DFT results

According to transition-state theory on r2SCAN-D4//PBE0-D3(BJ), the gas-phase reaction PH2(NiPr2) → PH2(NHiPr) + propene (remark: not checked against measurements) has a log10 of the HPL rate constant k∞ in s⁻¹ at 200 °C of -15.8, a log10 of the HPL rate constant k∞ in s⁻¹ at 300 °C of -10.6 and a log10 of the HPL rate constant k∞ in s⁻¹ at 400 °C of -7.0. At the ωB97M-V//ωB97X-D3(BJ) level, the gas-phase dissociation SiMe(OH)3 → SiMe(OH)2 + OH (remark: not checked against measurements) shows a BDE at 0 K of 5.85 eV. At the PBE0-D3(BJ)//ωB97X-D3(BJ) level, gaseous SnMe3Et (name: ethyltrimethyltin) (remark: not checked against measurements) shows a vertical IE of 8.93 eV and an adiabatic IP of 7.97 eV. According to HSE, a pair made of Si-site P and a C interstitial in 4H-SiC (4H polytype, charge +1, spin 1, on the hexagonal site of Si, about Cs symmetry, nucleus: C with 1 C at 1.36 Å, 1 P at 1.70 Å and 1 Si at 1.82 Å, part of the defect, 1.36 Å from the atom with the most spin) has an isotropic ¹³C hyperfine coupling constant of 20.7 MHz, a ¹³C anisotropic hyperfine parameter b (A∥ = a + 2b) of 24.4 MHz, a site spin magnetisation (Voronoi-cell integration) of 0.609 electrons, a spin-up minus spin-down s occupation in the atom's PAW sphere of 0.016 electrons and a spin-up minus spin-down p occupation in the atom's PAW sphere of 0.301 electrons. According to scalar-relativistic r2SCAN, an isolated Ge⁰–Ba⁰ atom pair (lowest-energy electronic solution found, interaction potential in units of the bare nucleus–nucleus Coulomb energy) (remark: not checked against measurements) has a V(r)/[Z₁Z₂e²/(4πε₀r)] at a separation of 0.7 Å of 0.0229, a V(r)/[Z₁Z₂e²/(4πε₀r)] at a separation of 0.8 Å of 0.0158, a V(r)/[Z₁Z₂e²/(4πε₀r)] at a separation of 0.9 Å of 0.0110, a V(r)/[Z₁Z₂e²/(4πε₀r)] at a separation of 1 Å of 0.00787, a V(r)/[Z₁Z₂e²/(4πε₀r)] at a separation of 1.1 Å of 0.00576 and a V(r)/[Z₁Z₂e²/(4πε₀r)] at a separation of 1.2 Å of 0.00425. According to GGA-PBEsol, P42/nmc-phase Hf₀.₂₅Zr₀.₇₅O₂ with 3.12% O-site vacancies left uncompensated (no applied stress, one SQS realization with cell contents Zr₂₄Hf₈O₆₂) (remark: not checked against measurements) has a shortest pseudocubic lattice parameter of 5.058 Å, an intermediate edge length of the pseudocubic cell of 5.058 Å and a longest pseudocubic axis of 5.164 Å. At the transition-state theory on optB88-vdW//r2SCAN+rVV10 level, the reaction Ru(EtCp)2 → C14H17Ru* + H* (by C-H scission; Ru(EtCp)2 = bis(ethylcyclopentadienyl)ruthenium) at a full inhibitor layer of pyridine (bound by pyridine → C5H4N* + ½ H2; 4.7 per nm²), less one molecule per cell, on clean W(110) surface (cell footprint 1.48 nm², gas pressure set to 10 Pa) (remark: not checked against measurements; assumes that the H is carried off; the inhibitors move aside, over an unknown barrier; with estimated vibrations) shows a log10(r_net / s⁻¹) per site at 150 °C, competing reactions neglected of -1.8, a log10(r_net / s⁻¹) per site at 250 °C, competing reactions neglected of -1.8 and a log10(r_net / s⁻¹) per site at 350 °C, competing reactions neglected of -1.8. According to r2SCAN with spin–orbit coupling + Boltzmann transport with a constant mean free path, CaCdSn (P-62m) (r2SCAN-optimized geometry) (remark: not checked against measurements) has a relative resistivity change in a transverse magnetic field (orbital effect, averaged over three axes, B times mean free path of 100 T nm) of 3.4 %, a relative resistivity change in a transverse magnetic field (orbital effect, averaged over three axes, B times mean free path of 1000 T nm) of 120 %, an orbital Δρ/ρ (B ∥ I, three-axis average, Bℓ = 100 T nm) of 1.2 % and an orbital Δρ/ρ (B ∥ I, three-axis average, Bℓ = 1000 T nm) of 21 %. According to RPBE//rev-vdW-DF2, the surface reaction Al(CH₃CH(CH₂)CH₃)2Br(ads) → Al(CH₃CH(CH₂)CH₃)2(ads) + Br(ads) on Al₃Sc(111) with mixed Al/Sc termination (remark: no saddle, as the path falls straight to the products) has a barrier along the proposed path, relative to the adsorbed reactant of 0.01 eV and a barrier along the proposed path, relative to the gas-phase reactant of -0.29 eV. At the transition-state theory on rev-vdW-DF2 with r2SCAN+rVV10's prefactor level, a single Cu atom adsorbed on clean InAs(110) (remark: the same calculation in r2SCAN+rVV10 missed its lab check on barriers; the adatom is metastable, as it's lower once it enters or rearranges the surface; the prefactor is assumed, and may be tenfold off) shows a single-path hopping rate in the most favourable direction at 25 °C of 5.3e+08 s⁻¹, a single-path hopping rate in the most favourable direction at 100 °C of 2.7e+09 s⁻¹, a single-path hopping rate in the most favourable direction at 250 °C of 1.7e+10 s⁻¹ and a single-path hopping rate in the most favourable direction at 400 °C of 4.9e+10 s⁻¹. According to LAK on r2SCAN geometries, a Ga atom (bonded to 4 O; to 5 O without the defect; 3.82 Å from the defect) at interstitial H (charge -1; as H on metal; nearest metals Ga at 1.5 Å, Ga at 1.8 Å, Ga at 3.0 Å, Ga at 3.1 Å and Ga at 3.2 Å) in amorphous Ga-Zn-O with Ga:Zn = 5:1 (remark: such values missed their lab check; a learned potential made the glass; usually not the lowest form at this charge) has a NQCC C_Q for Ga-71 of 14.9 MHz. At the rev-vdW-DF2 level, the band of the symmetric Si-C stretch of CH3 bonded to Si (mixed with the motion of the slab's own bonds; one mode per cell) at the reacting site after the step O-H* + SiMe3(OEt) → O-SiMe3* + EtOH on amorphous SiO₂ with 4.1 OH/nm² (cell area 1.5 nm²) (remark: such values missed their lab check in r2SCAN+rVV10; one small patch, and a learned potential made the glass; the product may have lower forms; less sure, as it couples to atoms that were held) shows a ν̃_harm of 577 1/cm. According to r2SCAN on r2SCAN+rVV10 geometries, a Si atom (bonded to 3 Cl and Si; one of 2 alike) of intact adsorbed Si2Cl6 on clean α-Al₂O₃(0001) surface (0.73 nm⁻² coverage) (remark: at best metastable, as a reacted form is lower) has a Si Bader charge (ground state) of 2.20 e, an atoms-in-molecules (AIM) charge on Si with the core vacancy present and its charge counted of 1.37 e and a core-hole-induced increase in the adsorbate's Bader electron count (overestimates CT) of 0.15. At the PBE0-D3(BJ)//ωB97X-D3(BJ) level, the reaction Mg(OH)₂(g) → Mg(OH)(g) + OH(g) (remark: not checked against measurements) shows a BDE at 0 K of 4.41 eV. At the r²SCAN level, TiN (Fm-3m) (under [221] uniaxial tensile stress) (remark: past the first instability in r2SCAN) shows a true stress at 30% elongation of 60.0 GPa, a true stress at 32.5% elongation of 59.5 GPa, a true stress at 35% elongation of 59.3 GPa and a true stress at 37.5% elongation of 58.6 GPa. At the PBEsol ΔSCF on r2SCAN+rVV10 geometries level, the fluorinated (111) surface of cubic bixbyite In₂O₃ with 10.1 F atoms per nm² (remark: its lab check passed, but had no case like this; one of several forms of this termination) shows an O 1s core-level binding energy of an interior atom about 5 Å below the surface (relative to vacuum, calibrated against one experimental peak) of 536.25 eV. At the LAK on r2SCAN geometries level, an O atom (bonded to 4 Zn; 2.42 Å from the defect) at interstitial H (charge -1; as H on metal; nearest metals In at 1.8 Å, Zn at 1.9 Å, In at 2.5 Å, In at 2.8 Å and Zn at 2.8 Å) in amorphous In-Zn-O with In:Zn = 1:1 (remark: such values missed their lab check; a learned potential made the glass; usually not the lowest form at this charge) shows an electric quadrupole coupling constant C_Q of the O-17 nucleus of 2.48 MHz. At the HISS + transition-state theory with a kT/h prefactor level, a Ge DB backed by three O atoms near the Ge(001)/GeO₂ interface (3.7 Å into the amorphous GeO2 from interface 2, total charge 0, reaction: Ge• + H2 → Ge-H + H) (remark: one path at one site in one model; not checked against measurements) shows a log10 k_f (k_f in s⁻¹, ZPE-corrected) at 125 °C of 0.1, a log10 k_f (k_f in s⁻¹, ZPE-corrected) at 400 °C of 5.5, a base-10 logarithm of the reverse rate constant (s⁻¹) including zero-point energy at 125 °C of 9.9 and a base-10 logarithm of the reverse rate constant (s⁻¹) including zero-point energy at 400 °C of 11.4. At the PBEsol on HSE06 geometries level, C on O's site next to N on O's site in monoclinic HfO2 (P21/c) (charge +2, spin 1/2, on the O site with 3 Hf at a mean 2.08 Å and the O site with 3 Hf at a mean 2.08 Å, about C1 symmetry) shows a total spin-up minus spin-down population of the C atoms of 0.38 electrons, a total spin-up minus spin-down population of the Hf atoms of 0.25 electrons, a total spin-up minus spin-down population of the N atoms of 0.20 electrons and a total spin-up minus spin-down population of the O atoms of 0.17 electrons. According to B3LYP-D4/C-PCM, the breaking of the Si-N bond by F⁻(aq) in silicon nitride modeled as the cluster Si(NH₂)₂(OH)-NH₂ (3 additional explicit water molecules, 1 M etchant, associative mechanism) (remark: this method missed its lab check; ωB97M-V's Si-N barriers are far below those from measured etch rates) has a free energy rise between the two structures that determine the ωB97M-V barrier (25 °C) of 70.5 kJ/mol. At the PBEsol (partly with r2SCAN force constants) + T-matrix and Boltzmann transport level, Pt on In's site in ZnInGaO4 (R3m) (ordered model, charge +1, no free-carrier scattering, averaged over directions) (remark: the same calculation in r2SCAN missed its lab check on dopants that give free carriers; the defect's scattering is probably a little low; the real, disordered material conducts heat much less well) shows a defect concentration for a 10% reduction in lattice thermal conductivity at room temperature of 1.2e+20 cm⁻³. According to HSE06 on r2SCAN+rVV10 geometries, wurtzite AlN doped with 8.33% Sc on the cation sites (0 GPa, one Al₄₄Sc₄N₄₈ quasirandom supercell, spatially uniform +P to −P switching through P6_3/mmc) has a computed electronic band gap (at the transition state) of 4.17 eV. At the r2SCAN on r2SCAN+rVV10 geometries level, O_N substitutional defect at the 180° DW on (11-20) in wz-AlN (armchair IDB, q = +1, 1 defect per 107 Å² of wall, rigid planar wall motion) (remark: not checked against measurements) shows a barrier to domain-wall motion in the defect-free reference, same wall area of 2.048 eV. According to transition-state theory on RPBE//r2SCAN+rVV10, the etch step H2O2(g) → H2O (near the surface, with no covalent bond to it) + O (on the site's own Si and its neighbour Si), with the surface's Si-Si parted (the first reaction of H2O2 near the Si-O back bond of (*O)(*Si)(*SiH)SiH; O inserted in one of its back bonds) on H-Si(100) surface (2×1, 1 H on each dimer atom) (1.18 nm² surface cell) (remark: r2SCAN+rVV10 missed its lab check on barriers; another bond may react more easily) has a base-10 logarithm of the reaction rate in s⁻¹ per unoccupied site, starting from the gaseous reactant at 1 Torr and 25 °C of -7.2, a base-10 logarithm of the reaction rate in s⁻¹ per unoccupied site, starting from the gaseous reactant at 1 Torr and 250 °C of -3.1 and a base-10 logarithm of the reaction rate in s⁻¹ per unoccupied site, starting from the gaseous reactant at 1 Torr and 600 °C of -0.7. At the PBE0-D3(BJ)//ωB97X-D3(BJ) level, gaseous WOI (name: iodooxotungsten) (remark: not checked against measurements) shows a vertical IE of 8.64 eV and an adiabatic IP of 8.18 eV. According to GGA-PBEsol, Al randomly substituted for Ta in Ta (Im-3m) (c = 3.0/100 per lattice site) has a minimum Al–Al nearest-neighbor distance of 2.89 Å, a smallest separation between any aluminum atom and its nearest tantalum neighbour of 2.82 Å and a minimum Ta–Ta nearest-neighbor distance of 2.78 Å. According to HSE06 (relaxed in HSE06), amorphous indium zinc oxide (In:Zn = 1:5 in atomic ratio) with interstitial oxygen (at a site where it rests at charge 0 as a peroxide ion, with O bonded to Zn at 1.96 Å, Zn at 2.01 Å, Zn at 2.17 Å, and O bonded to Zn at 2.05 Å, In at 2.20 Å) (remark: a learned potential made the glass; not checked against measurements, and a related check on crystals missed; the RPA puts such levels lower in energy; one site in one model) has a transition level ε(0/2-) measured down from the CBM of 0.61 eV. According to rev-vdW-DF2, solid Nb(acac)(OEt)4 (hypothetical molecular crystal built by substitution into the Ta analogue's structure, P21/c, 4 f.u. per primitive cell) has an average Nb–O bond length of 1.993 Å, a smallest intermolecular O–H separation of 2.45 Å, a min. intermol. C-C dist. of 3.42 Å, a min. intermol. H-H dist. of 2.32 Å and a smallest intermolecular Nb–C separation of 4.32 Å. According to transition-state theory on PBE0-D3(BJ)//ωB97M-V with Lindemann falloff, the gas-phase reaction SiH3Cl → SiH2 + HCl (remark: the same calculation in ωB97M-V missed its lab check on main-group rates; the saddle lies below the separated products) has a log10 of the pressure-dependent rate constant in s⁻¹ at 300 °C and 100 Pa of N₂ of -15.6. According to r2SCAN on r2SCAN+rVV10 geometries, a surface O atom (bonded to 3 Ir, and to Ti of the adsorbate; 0.1 Å above the adsorbate-free surface's top heavy atom) beside intact adsorbed Ti(NMe2)4 on (2×2) phase of fcc-site O on Ir(111) at 1/4 ML coverage (0.98 nm⁻² coverage) (remark: partly dissociated, with a bond stretched by over 18%) has an O Bader charge (ground state) of -0.97 e and an atoms-in-molecules (AIM) charge on O with the core vacancy present and its charge counted of -0.71 e. According to HSE, CaAuCd (Pnma) (relaxed using the r2SCAN functional, b the shortest axis and c the longest) has a product of bulk resistivity and electron mean free path for current along a, with constant mean free path of 18.4 ×10⁻¹⁶ Ω m², a product of bulk resistivity and electron mean free path for current along b, with constant mean free path of 14.0 ×10⁻¹⁶ Ω m², a product of bulk resistivity and electron mean free path for current along c, with constant mean free path of 17.1 ×10⁻¹⁶ Ω m² and a ρλ product (constant mean free path, from the direction-averaged conductivity) of 16.3 ×10⁻¹⁶ Ω m². At the r²SCAN level, AlN (wurtzite), Mg content 4.17% and Zr content 4.17% of cation sites (single-domain, fully relaxed Al₄₄Mg₂Zr₂N₄₈ supercell, one special quasi-random structure) (remark: not checked against measurements) shows an elastic constant C11 of 378 GPa, an elastic constant C12 of 138 GPa, an elastic constant C13 of 111 GPa, an elastic constant C33 of 341 GPa and an elastic constant C44 of 115 GPa.